Computed values

| compound | system | functional | remark | shortest pseudocubic lattice parameter [Å] | median of the three pseudocubic lattice parameters [Å] | long-axis lattice parameter of the pseudocubic cell [Å] |
|---|---|---|---|---|---|---|
| antipolar Pbca phase of ZrO₂ with Ge and Ti substituted on 6.25% and 6.25% of the cation sites, respectively | unstressed, disorder represented by a single Zr₂₈Ge₂Ti₂O₆₄ quasirandom cell | DFT (PBEsol) | not checked against measurements | 4.985 | 5.046 | 5.208 |
| Ba-doped polar orthorhombic HfO₂ (Pca2₁) with Ba on 6.25% of cation sites and charge-compensating vacancies on 3.12% of O sites | in-plane cell vectors of the polar phase's (111) plane scaled by 0% biaxial strain, own orientation of lowest energy, one special quasi-random Hf₃₀Ba₂O₆₂ cell | r2SCAN+rVV10 | not checked against measurements | 5.011 | 5.101 | 5.280 |
| monoclinic (P21/c) HfO₂ with La on 3.12% and Y on 3.12% of cation sites and compensating vacancies on 1.56% of O sites | unstressed, disorder represented by a single Hf₃₀LaYO₆₃ quasirandom cell | r2SCAN+rVV10 | not checked against measurements | 5.111 | 5.210 | 5.278 |
| Al-doped polar orthorhombic HfO₂ (Pca2₁) with Al on 12.5% of cation sites and charge-compensating vacancies on 3.12% of O sites | in-plane cell vectors of the polar phase's (001) plane scaled by -2% biaxial strain, own orientation of lowest energy, one special quasi-random Hf₂₈Al₄O₆₂ cell | DFT-LDA | not checked against measurements | 4.838 | 5.079 | 5.199 |
| tetragonal Hf₀.₅Zr₀.₅O₂ in P42/nmc with Gd at 6.25% and Ti at 3.12% of the cation sites and O vacancies at 1.56% of the O sites for charge neutrality | unstressed, disorder represented by a single Zr₁₅Hf₁₄Gd₂TiO₆₃ quasirandom cell | HSE06 hybrid DFT | not checked against measurements | 5.091 | 5.092 | 5.173 |
| Hf₀.₅Zr₀.₅O₂ in the antipolar orthorhombic phase, space group Pbca (No. 61) | in-plane cell vectors of the polar phase's (011) plane scaled by +2% biaxial strain, own orientation of lowest energy, one special quasi-random Hf₁₆Zr₁₆O₆₄ cell | r2SCAN+rVV10 | not checked against measurements | 5.016 | 5.085 | 5.355 |
| strontium-doped Hf₀.₅Zr₀.₅O₂, antipolar orthorhombic phase (Pbca), 3.12% of cation sites doped, 1.56% of oxygen sites vacant as compensation | in-plane cell vectors of the polar phase's (111) plane scaled by -3% biaxial strain, own orientation of lowest energy, one special quasi-random Zr₁₆Hf₁₅SrO₆₃ cell | r2SCAN meta-GGA | not checked against measurements | 4.987 | 5.061 | 5.205 |
| tetragonal (P42/nmc) HfO2 with Sr on 3.12% of the cation sites and Nb on 6.25% of the cation sites | stress-free, one quasi-random Hf29Nb2SrO64 cell | DFT (PBEsol) | not checked against measurements; the tetragonal cell is distorted, and is tetragonal only on average | 5.079 | 5.085 | 5.143 |
| lanthanum-doped ZrO₂, antipolar orthorhombic phase (Pbca), 6.25% of cation sites doped, 1.56% of oxygen sites vacant as compensation | in-plane cell vectors of the polar phase's (001) plane scaled by +1% biaxial strain, own orientation of lowest energy, one special quasi-random Zr₃₀La₂O₆₃ cell | DFT (PBEsol) | not checked against measurements | 5.018 | 5.127 | 5.337 |
| antipolar Pbca phase of ZrO₂ with Sr and Mo substituted on 3.12% and 3.12% of the cation sites, respectively | unstressed, disorder represented by a single Zr₃₀SrMoO₆₄ quasirandom cell | r2SCAN+rVV10 | not checked against measurements | 5.043 | 5.096 | 5.266 |
| antipolar Pbca phase of HfO₂ with Y and Nb substituted on 6.25% and 6.25% of the cation sites, respectively | in-plane cell vectors of the polar phase's (001) plane scaled by -2% biaxial strain, own orientation of lowest energy, one special quasi-random Hf₂₈Y₂Nb₂O₆₄ cell | r2SCAN+rVV10 | not checked against measurements | 4.930 | 5.135 | 5.231 |
| Hf₀.₅Zr₀.₅O₂ with the monoclinic P21/c structure and dual cation substitution by Ba (3.12%) and W (3.12%) | unstressed, disorder represented by a single Hf₁₅Zr₁₅BaWO₆₄ quasirandom cell | DFT (PBEsol) | not checked against measurements | 5.133 | 5.216 | 5.274 |